Q: What does PBEsol at r²SCAN's lattice give for B on Si's site next to interstitial Mn in diamond cubic Si (Fd-3m) (charge +1, C3v symmetry)?
A: The average B–Si bond length (4 bonds of the defect B, 64-site supercell, single k-point) is 2.132 Å.